DFT results

With RPBE//r2SCAN+rVV10, we obtain for the reaction Al(acnac)2* + Hacnac(g) → Al(acnac)3* + H* (on O) (acnac = 4-iminopent-2-en-2-olate) at a top Al atom (originally bonded to 3 O) on pristine amorphous Al2O3 surface (1.11 nm^2 surface supercell) (remark: not checked against measurements; a state may be metastable; crowded by its periodic images; one patch of a glass that a learned potential made) a ΔE of ligand uptake of 0.99 eV. With HSE06-D3(BJ)//r2SCAN+rVV10, we obtain for the reaction Hf(HCOO)3* + F* + HCOOH(g) → Hf(HCOO)4* + HF(g) at a top Hf atom (originally bonded to 5 F and 1 O) on amorphous HfO2 film surface carrying 6.7 fluorine atoms per nm² (1.19 nm^2 surface supercell) (remark: not checked against measurements; a state may be metastable; one patch of a glass that a learned potential made; the surface is metastable, as it has a lower form) a ΔE of ligand uptake of 0.18 eV. With RPBE//r2SCAN+rVV10, we obtain for the reaction Al* + F* + CH4(g) → Al(CH3)* + HF(g) at a top Al atom (originally bonded to 5 F) on α-AlF3(11-20) (1.39 nm^2 surface supercell) (remark: not checked against measurements) a ΔE of ligand uptake of 1.84 eV.